First-principles data

Formula & Space group & Theory & Bulk modulus B$_0$ [GPa] \\
\hline
Hg$_8$Cd$_{23}$ReTe$_{32}$ & P$\bar{4}$2m & r²SCAN+rVV10 & 43 \\